Simulation summary

We ran HSE06 on r2SCAN geometries on an H atom (neighbours Ga at 1.65 Å (which has 3 O), Zn at 1.94 Å (3 O); nearest O at 2.58 and 2.74 Å) at an O vacancy holding one H (charge 0; as H on metal; the missing O was bonded to 1 In, 1 Ga and 1 Zn; nearest metals Ga at 1.9 Å, Zn at 2.3 Å, In at 2.3 Å, Zn at 2.7 Å and In at 3.2 Å) in InGaZnO4 in a low-density amorphous state at 5.24 g/cm³ (remark: not checked against measurements; a learned potential made the glass; it may ionize in a larger cell; this form is never the stable one in HSE06) and found that its isotropic ¹H hyperfine coupling is 33.7 MHz, its principal ¹H hyperfine value (smallest in size) is 30.2 MHz, its principal ¹H hyperfine value (middle in size) is 31.6 MHz and its principal ¹H hyperfine value (largest in size) is 39.3 MHz.

We ran rev-vdW-DF2//r2SCAN+rVV10 on WF6 adsorbed on methylated amorphous SiO2 with 2.8 Si-CH3/nm² and 1.4 OH/nm² (model of SiOCH) (1.45 nm² cell) (remark: not checked against measurements; one patch of a glass that a learned potential made; the slab may have a lower form) and found that its molecular adsorption energy (negative if bound) is -0.38 eV.